Crystal; Case; Method; Frequency of the lowest Γ-point optical mode (negative values denote imaginary frequencies) [1/cm]; ε_∞ (isotropic average); measured
wurtzite BeO; uniaxial [11-20] strain of +3%, laterally clamped; GGA-PBEsol; 321.6; 3.133; unstrained BeO (alpha, P63mc): electronic permittivity 3 (300 K, approximate)